Computed values

HgIn4P4S (R3m), Sb substituting for S, 1 in 4; r²SCAN (remark: doubtful: the moment doesn't fit the electron count, so bands are partly filled on this k-mesh); total spin magnetic moment of the cell: 0.778 μ_B; maximum spin magnetic moment on a single atom: 0.214 μ_B
TaMo (P4mm), neutral Mo vacancy (next to 9 Mo and 5 Ta), 24-atom cell, Ta-rich; PET-MAD-S 1.6 (machine-learned potential); defect formation enthalpy ΔHf: 3.17 eV
In2BPAs2 (Imm2, no. 44), (100) surface, 7.6 Å thick film; HSE; calculated band gap: 0.45 eV
Nb2TiAs (I-4, no. 82); SevenNet-l3i5 (machine-learned potential); volume: 17.3 Å³/atom
Zn2CuTi3 (P4/mmm, no. 123); PET-OMat-S (machine-learned potential); volume: 15.2 Å³/atom
Cu3Au-type Ir3Ti, In at the Ir position, on 1 of 24 sublattice sites; r2SCAN+rVV10; density of states N(E) averaged over approximately EF ± 0.4 eV: 0.639 states/eV per atom
SnTi2 (P63/mmc, no. 194), Si at the Sn position, on 1 of 12 sublattice sites; DFT-LDA; density of states N(E) averaged over approximately EF ± 0.4 eV: 0.975 states/eV per atom
Sn4Pt3 (R-3m, no. 166), neutral Sn vacancy (6-fold site), supercell of 28 atoms; r²SCAN; density of states N(E) averaged over approximately EF ± 0.4 eV: 0.341 states/eV per atom
Sc4Ir3Ag (R-3m); GGA-PBEsol; E_f: -0.83 eV per atom
V2Nb3N5 (Cm, no. 8); rev-vdW-DF2; density of states N(E) averaged over approximately EF ± 0.4 eV: 0.218 states/eV per atom
Mg8SiSn3, slab cut parallel to the (111) plane, ≈12 Å thick, Mg → Cd substitution at the outermost Mg sites; HISS+SOC; calculated band gap: 0.30 eV
Hf3S3Se2Te (R3, no. 146), two-dimensional crystal, 1L; r2SCAN+D3(BJ); cleavage energy Ecl: 0.32 J m⁻²